First-principles data

DyNi4B [No. 191] was studied in GGA-PBE (remark: 4f moments left out), where its net magnetization equals 0.00 μB per atom. Experiment gives it a saturation moment per atom of 1.37 μB. V2MoO8 [P21/m] was studied in r²SCAN+rVV10, where its shear modulus μ equals 45 GPa and its elastic modulus (E) equals 116 GPa. Within HSE, BaSn2IF5 [No. 51] is found to have a calculated energy gap of 3.32 eV. RbCrVF6 [No. 74] was studied in r²SCAN, where its calculated density equals 3.64 g/cm3, its E_hull (compound itself excluded from the hull) equals -5 meV/atom, its E_coh equals 4.71 eV/atom and its D(E_F) equals 0.31 per eV per atom. ClO2F [No. 9] was studied in r²SCAN+rVV10, where its enthalpy of formation equals -0.31 eV/atom. Within GGA-PBE, CsSbF6 [No. 148] is found to have a calculated direct band gap of 5.03 eV. MoBrF2 [Immm] was studied in r²SCAN+rVV10, where its enthalpy of formation equals -1.91 eV/atom. AgLaOS [P4/nmm] was studied in GGA-PBE, where its enthalpy of formation equals -2.00 eV/atom.